Within PBE, IrCu [P-3m1] is found to have a heat of formation of 0.10 eV atom⁻¹. Within r2SCAN, InAlP2 [P-4m2] (-1.2% uniaxial strain along [100]) is found to have a V/N of 22.8 Å³ per atom. Ga₂Ti [I4/mmm] was studied in PBEsol, where its calculated E_gap equals 0.00 eV. L10 CuNi was studied in r2SCAN, where its Fermi velocity averaged over the Fermi surface equals 3.221 10⁵ m/s. C15 Ru₂La [Fd-3m] was studied in PBEsol, where its electronic density of states near the Fermi level (within about 0.2 eV) equals 1.276 states/eV per atom, its stiffness matrix element C11 equals 156.3 GPa, its stiffness matrix element C12 equals 164.9 GPa and its stiffness matrix element C44 equals 10.28 GPa. Within optB86b-vdW, NaCl-type strontium monoselenide (under uniaxial strain of +1.5% in the [001] direction) is found to have a directional harmonic mean hole mass ⟨1/mh*⟩⁻¹ of 0.422 mₑ, an E(ε) − E(0) of 2.022 meV/atom and a uniaxial normal stress (compression negative) of 1.437 GPa. AlCuTi₂ [P3m1] was studied in r2SCAN+SOC, where its heat of formation equals -0.10 eV atom⁻¹. Within PBEsol, Al₃NSb₂ [I-4m2] is found to have an electronic density of states near the Fermi level (within about 0.2 eV) of 0.193 states/eV per atom.